ZrNi$_{2}$ in Fd$\bar{3}$m was studied in RPBE, where its average DOS within approximately ±0.4 eV of the Fermi level equals 1.019 states/eV per atom.